Computed values

r²SCAN predicts that the 12 non-hydroxyl O atoms (those within 4 Å of the defect) at interstitial H (charge +1; as a hydroxyl; nearest metals Zn at 2.6 Å, Ga at 2.6 Å, Zn at 2.7 Å, In at 2.8 Å and In at 3.2 Å) in a-InGaZnO4 cooled at a rate of 3 × 10¹² K/s (remark: not checked against measurements; a learned potential made the glass; includes a lasting rearrangement of the glass; without the cell's charged background, about 0.2 eV higher per unit of positive charge) has a mean initial-state O 1s binding-energy shift (relative to the same atoms without the defect) of 0.03 eV.